Calculated properties

GFN1-xTB (tight binding) gives GeSi7 in #160 (-1.5% (0001) biaxial strain) a mh* (harmonic average over directions) of 0.291 mₑ, a strain energy Es of 5.714 meV/atom and an average in-plane normal stress (+ tensile, − compressive) of -2.810 GPa.
LDA gives GaAlCu6 in #25 (at a pressure of 10 GPa) an electronic DOS in a window of about ±0.2 eV centered on the Fermi energy of 0.299 states/eV per atom.
PBE predicts that ZrTi3Si4 in Cc (+1.5% biaxial strain in the (001) plane) has a volume per atom of 16.0 Å^3/atom.
PBEsol gives Sn3HfO8 in #21 (-2.25% (001) biaxial strain) a volume per atom of 13.6 Å^3/atom.
PET-OMAD-S (machine-learned potential) predicts that Zn4C3 in R-3m has a lowest Γ-point phonon frequency excluding acoustic modes (imaginary reported as negative) of 51.60 cm-1.
PBE predicts that W2CuLi2O8 in #2 (uniaxial [100] strain of -3%) has an electron band mass of 1.09 mₑ.
PBEsol predicts that Ni6PtCo3Fe2 in #6 (+2% (010) biaxial strain) has an electronic DOS in a window of about ±0.4 eV centered on the Fermi energy of 1.086 states/eV per atom, a spin polarization ratio near the Fermi energy of -53.19 %, a maximum local spin moment of 2.758 μB, a strain energy Es of 6.345 meV/atom and an average in-plane normal stress (+ tensile, − compressive) of 4.362 GPa.
PBEsol predicts that HfTiN in Pmn21 (+1.2% biaxial strain in the (010) plane) has an electronic DOS in a window of about ±0.2 eV centered on the Fermi energy of 0.476 states/eV per atom, a strain energy Es of 2.780 meV/atom and an average in-plane normal stress (+ tensile, − compressive) of 2.885 GPa.
PBEsol predicts that ZrPbO3 in #99 (remark: without LO-TO splitting) has an ω_max(Γ) of 551 cm-1.
PBE predicts that Sn2Ni3Au2 in #8 (uniaxial [010] strain of -1.6%) has a maximum first-shell Ni–neighbour separation r_max of 2.798 Å and a mean transverse normal strain of 0.682 %.
PET-MAD-S 1.6 (machine-learned potential) gives Al2AsBi in #156 an elastic constant C44 of 25.28 GPa, a Poisson's ratio (Hill) of 0.270, a longitudinal sound velocity vl (polycrystalline) of 4.275 km/s, a transverse wave speed cT in a polycrystalline solid of 2.400 km/s and a θD from the mean sound velocity of 263.8 K.
optB88-vdW predicts that Pb8S3Se5 in #6 (+1.6% (001) biaxial strain) has a mh* (harmonic average over directions) of 0.160 mₑ.